crystal; case; functional; remark; quadrupole coupling C_Q of ¹⁷O [MHz]; field-gradient asymmetry η
glassy InGaZnO4; "O atom (bonded to 2 In and 2 Ga; to 2 In and 1 Ga without the defect; 2.93 Å from the defect) at an O vacancy holding one H (charge -1; as H on metal; the missing O was bonded to 1 In, 1 Ga and 1 Zn; nearest metals In at 1.5 Å, Ga at 1.6 Å, Ga at 2.6 Å, Ga at 3.5 Å and Ga at 3.6 Å)"; r²SCAN; "such values missed their lab check; a learned potential made the glass; the structure isn't a minimum in HSE06; metals trap two of the electrons, and in HSE06 such forms are almost never as stable as charge +1"; 3.22; 0.09